{"compound": "MnP-type PdSi", "space_group": "No. 62", "method": "OFR2", "remark": "doubtful: it includes the strain energy of another functional's geometry", "formation energy [eV per atom]": -0.5, "measured": "formation enthalpy -57.7 kJ/mol (298 K)"}
{"compound": "hexagonal perovskite BaNiO3", "method": "RS-DDH", "theoretical widest gap near the Fermi level [eV]": 3.471, "theoretical gap between filled and empty levels [eV]": 3.471}
{"compound": "chalcopyrite CuGaSe2", "space_group": "I-42d", "method": "PBE0", "theoretical band gap [eV]": 2.0, "measured": "band gap 1.64 eV"}
{"compound": "ordered W0.5Mo0.5GeSi", "space_group": "No. 38", "system": "neutral Ge_Si (next to 3 Ge, 3 Mo, 2 Si and 2 W), 36-atom cell, from the pure elements", "method": "r²SCAN+SOC", "remark": "doubtful: it includes the strain energy of another functional's geometry", "formation energy [eV]": 0.6}